First-principles data

Calculations on a substrate-free layer, 2.38 nm thick, parallel to the (0001) plane of Co (space group P63/mmc) (12-layer slab at 300 K, current in the [11-20] direction, from site projections within atomic spheres) with DFT (PBEsol) yield a share of the ballistic conductance (layer 1 from the top) of 9.5 %, a share of the ballistic conductance (layer 2 from the top) of 7.2 %, a share of the ballistic conductance (layer 3 from the top) of 9.1 %, a share of the ballistic conductance (layer 4 from the top) of 7.8 %, a share of the ballistic conductance (layer 5 from the top) of 8.3 % and a share of the ballistic conductance (layer 6 from the top) of 8.0 %.
With PBE0-D3(BJ)//ωB97X-D3(BJ), we obtain for the formation of RhH(CH2CHCH2)(SH)(CO)2 from Rh(CH2CHCH2)(CO)2 and H2S by gas-phase oxidative addition (remark: the same calculation in ωB97M-V missed its lab check on activation energies) an activation enthalpy at 298 K (from separated reactants, singlet path) of 56.1 kJ/mol.
With DD-r2SCAN, we obtain for the Nb_Al defect in α-Al2O3 (space group R-3c) (M_tot = 2 μ_B at q = 0, M_tot = 3 μ_B at q = -1) a mass-weighted displacement ΔQ between the charge states (0/-1) of 1.02 amu^½ Å and a largest displacement of an atom between the charge states (0/-1) of 0.07 Å.
With r2SCAN+rVV10 with HSE06 band edges, we obtain for the I_Se defect in cristobalite-like GeSe2 (space group I-42d) (Δμi = 0 for all elements, relative to the elemental phases) (remark: not checked against measurements) a formation energy with Fermi level in mid gap of 1.01 eV and a most stable charge with Fermi level in mid gap of 1 e.
Calculations on the F_N–As_N pair in wurtzite GaN (space group P63mc) (charge +1, spin 1/2, about C1 symmetry, nucleus: N with 4 Ga at 1.92 to 1.96 Å, 3.37 Å from the atom with the most spin, mean of 2 alike) with DD-PBE0 on HSE06 geometries (remark: this charge is never the stable one; the sign means little, as η is near 1) yield a quadrupole coupling eQVzz/h of ¹⁴N of -0.33 MHz.
Calculations on the reaction Zr(NH3)2* + 4 F* → Zr vacancy + ZrF4(NH3)2(g) at a top Zr atom (originally bonded to 6 F; already out on the surface, 6.4 Å from its lattice site) on surface-fluorinated monoclinic ZrO2(-111) (F coverage: 18.0 atoms/nm²) (restructured surface, 1.33 nm² supercell) with RPBE//r2SCAN+rVV10 (remark: not checked against measurements; the last uptake includes an O atom's return to its site; the surface has many rebuilt forms, and lower ones may exist; the surface is metastable, as it has a lower form) yield a desorption energy of the etch product of 0.90 eV.
Calculations on Sc impurity in ZrN (space group Fm-3m) (chemical-potential range limited by precipitation of the pure elements or by vacancies forming spontaneously, without other compounds as competing phases) with r2SCAN meta-GGA (remark: this method missed its lab check) yield an equilibrium activation energy of diffusion by Zr vacancies, from its most stable site (Zr-rich) of 6.64 eV and an equilibrium activation energy of diffusion by Zr vacancies, from its most stable site (N-rich) of 4.42 eV.
Calculations on Y on Hf's site next to Zr on Hf's site in monoclinic HfO2 (space group P21/c) (charge 0, spin 1/2, about C1 symmetry, nucleus: O with 3 Hf at 2.04 to 2.16 Å, 2.74 Å from the atom with the most spin) with HSE06 hybrid DFT yield a principal ¹⁷O hyperfine value (smallest in size) of 0.15 MHz, a principal ¹⁷O hyperfine value (middle in size) of -0.22 MHz, a principal ¹⁷O hyperfine value (largest in size) of -32.7 MHz and a core-polarization part of the isotropic ¹⁷O hyperfine coupling of 9.14 MHz.
With r2SCAN+rVV10, we obtain for one-OH-one-H-per-dimer Ge(100)-(2×1) with all OH on the same side of the row, after 1.6 nm⁻² of the OH is displaced by Cl (1.28 nm² slab cell) a mean Bader charge before the modification (surface Ge bonded to 1 Cl of the added atoms) of 0.48 e, a mean Bader charge after the modification (surface Ge bonded to 1 Cl of the added atoms) of 0.46 e, a mean length of the intact back bonds to Ge before the modification (surface Ge bonded to 1 Cl of the added atoms) of 2.469 Å and a mean length of the intact back bonds to Ge after the modification (surface Ge bonded to 1 Cl of the added atoms) of 2.474 Å.
With HSE06-D3(BJ)//r2SCAN+rVV10 with a ωB97M-V cluster correction, we obtain for the etch step (*O)3SiF + HF(g) → (*O)2SiF2 + *OH (HF breaking the Si-O back bond, with a neighbouring group of the surface as the proton's relay) on amorphous SiO2 surface bearing 1.4 free OH groups per square nanometer (1.45 nm² slab cell, reaction at the Si with starting bonds of 1.58 Å to F and 1.63, 1.63 and 1.65 Å to O, of which the 1.63 Å one is cleaved) (remark: not checked against measurements; one patch of a glass that a learned potential made; one site of one small amorphous model; the surface is metastable, as it has a lower form) an adsorption energy before reaction (negative if bound) of -0.55 eV.
With HSE06 ΔSCF on r2SCAN geometries, we obtain for the Ni_i–Al_Si pair in diamond cubic Si (charge -1, atom: Ni with 5 Si at 2.28 to 2.37 Å and 1 Al at 2.39 Å, part of the defect) (remark: such values missed their lab check, which had only other elements; one k-point can split like atoms by about 0.3 eV) a core-level Ni 2p binding-energy shift (relative to interstitial Ni at charge 0) of -0.53 eV.
With rev-vdW-DF2//r2SCAN+rVV10, we obtain for 0.9 O atoms nm⁻² on initially bare CoSi2(111) ending in a Si-Co-Si trilayer (1.10 nm² slab cell) a work function of 5.46 eV and a change in work function from the unmodified surface of 0.16 eV.
With HSE06 hybrid DFT, we obtain for Pt on Ga's site in zinc-blende GaP (space group F-43m) (charge +1, spin 1, about Cs symmetry, nucleus: Ga with 4 P at 2.35 to 2.38 Å, 3.9 Å from the atom with the most spin) (remark: the ground state is unsure; the isotropic part lacks core polarization) a principal ⁶⁹Ga hyperfine value (smallest in size) of 26.6 MHz, a principal ⁶⁹Ga hyperfine value (middle in size) of 27.1 MHz and a principal ⁶⁹Ga hyperfine value (largest in size) of 38.6 MHz.
With HSE06 hybrid DFT, we obtain for the Y_Al–Si_Al pair in wurtzite AlN (charge 0, spin 1/2, about C1 symmetry, nucleus: Si with 4 N at 1.76 to 1.87 Å, part of the defect and with the most spin) a net spin on the atom (in its Voronoi cell) of 0.239 electrons, a net s spin on the atom (in its PAW sphere) of 0.010 electrons, a net p spin on the atom (in its PAW sphere) of 0.046 electrons and a net d spin on the atom (in its PAW sphere) of 0.028 electrons.
Calculations on Al(CH3)ClI* → Al(CH3)Cl* + I* on Al/Cu-terminated θ-CuAl2(101) with rev-vdW-DF2 yield a Al-I distance in the transition state (breaking bond) of 3.85 Å, a magnitude of the transition state's imaginary frequency (rigid slab) of 22 cm-1, a net Bader charge on the adsorbate in the transition state of -0.27 e and a zero-point correction to the forward barrier of -0.01 eV.
With LAK on r2SCAN geometries, we obtain for an In atom (bonded to 4 O and 1 H; to 5 O without the defect; 1.83 Å from the defect) at an O vacancy holding one H (charge +1; as H on metal; the missing O was bonded to 1 In and 3 Zn; nearest metals In at 1.8 Å, Zn at 2.1 Å, Zn at 2.3 Å, Zn at 3.1 Å and Zn at 3.3 Å) in amorphous In-Zn oxide (In:Zn = 1:1) (remark: such values missed their lab check, which had only other elements; a learned potential made the glass; includes a lasting rearrangement of the glass) a quadrupole coupling C_Q of ¹¹⁵In of 131 MHz.
With rev-vdW-DF2, we obtain for the reaction CH3CH2OH* → CH3CHOH* + H* on Mo(110) precovered with 10.7 CO per nm² (1.12 nm² cell) (remark: this method missed its lab check on clean surfaces' barriers; it binds differently on the clean surface) an energy of the transition state less that on the clean surface, both relative to the gas of 0.92 eV.
With LAK on r2SCAN geometries, we obtain for an O atom (bonded to 3 Ga; to 1 In and 3 Ga without the defect; 3.11 Å from the defect) at an O vacancy holding one H (charge -1; as H on metal; the missing O was bonded to 2 In, 1 Ga and 1 Zn; nearest metals In at 1.7 Å, Zn at 2.2 Å, Ga at 2.3 Å, In at 3.1 Å and Ga at 3.4 Å) in amorphous In-Ga-Zn-O (In:Ga:Zn = 2:3:1) (remark: such values missed their lab check; a learned potential made the glass; it may ionize in a larger cell; metals trap two of the electrons, and in HSE06 such forms are almost never as stable as charge +1) a quadrupole coupling C_Q of ¹⁷O of 3.95 MHz.
Calculations on an ordered monolayer of the sulfonic acid C8H18O3S (R-SO3H → RSO3* + H*, R = octyl, H* on a surface anion) on clean β-Ga2O3(010) slab (grafting density 1.46 molecules/nm², 1 per simulation cell) with rev-vdW-DF2 (remark: this kind of calculation missed its lab check) yield a monolayer thickness (from the uncoated surface's top atom to the molecules', not counting H) of 3.4 Å.
With TASK on r2SCAN geometries, we obtain for SiGe (F-43m) with Mg on 1.56% of the Ge sites (3.7×10²⁰ cm⁻³) (ordered alloy, periodic array of neutral dopants, at the undoped r2SCAN lattice, no spin-orbit coupling) (remark: not checked against measurements; its carriers are neither clearly free nor bound) a shift of the conduction band edge on doping (aligned at the host's cores) of 0.035 eV, a spectral weight kept by the conduction band edge of 98 %, a share of the conduction band edge on Mg of 0.1 % and a spin splitting of the conduction band edge (minority minus majority) of 0.010 eV.
With PBEsol on rescaled r2SCAN geometries, we obtain for the V_Ni–P complex in Ni2Si (space group Pnma) (minimum-energy V_Ni site, P neighbors: 8 Ni, one Si relocated to give Si_Ni + V_Si) (remark: not checked against measurements; the lowest interstitial has a host atom off its site, which may take a high barrier to reach; in the undisturbed crystal it would dissolve less, bind to vacancies more strongly and perhaps move faster; includes the vacancy's move to another kind of site) a binding energy of interstitial P to the vacancy (positive if they attract, without zero-point energy) of 2.55 eV and a binding energy of interstitial P to the vacancy (positive if they attract, with zero-point energy from r2SCAN) of 2.56 eV.
Calculations on the protonolysis reaction SiClI(CH3)2(g) + HI(g) → SiClI2CH3(g) + CH4(g) with ωB97M-V//ωB97X-D3(BJ) yield a reaction enthalpy at 298 K of -63.6 kJ/mol, a Gibbs energy of reaction at 100 °C and 1 bar of -60.3 kJ/mol, a Gibbs energy of reaction at 200 °C and 1 bar of -58.9 kJ/mol, a Gibbs energy of reaction at 300 °C and 1 bar of -57.3 kJ/mol and a Gibbs energy of reaction at 400 °C and 1 bar of -55.5 kJ/mol.
Calculations on the N_As–Ga_As pair in ZB GaAs (charge -1, spin 1/2, about C1 symmetry, nucleus: As with 4 Ga at 2.45 to 2.50 Å, 4.0 Å from the atom with the most spin) with PBEsol on HSE06 geometries (remark: the isotropic part lacks core polarization; in a test radical the isotropic part was over 25% off the all-electron value) yield an isotropic ⁷⁵As hyperfine coupling a of 47.2 MHz and an axial ⁷⁵As hyperfine coupling b (A∥ = a + 2b) of 18.2 MHz.
With optB88-vdW//rev-vdW-DF2, we obtain for HCl adsorbed on an aluminum-terminated Al3Ta(110) slab precovered with 8.6 chlorine atoms per nm² (slab cell with a surface area of 1.4 nm²) (remark: the same calculation in rev-vdW-DF2 missed its lab check on clean surfaces; the surface itself rearranges; the layer has a lower arrangement that the search missed; may include a further rebuilding of the surface) an adsorption energy (negative if bound) of -0.32 eV and a change in adsorption energy from the clean surface (positive if weaker) of -0.01 eV.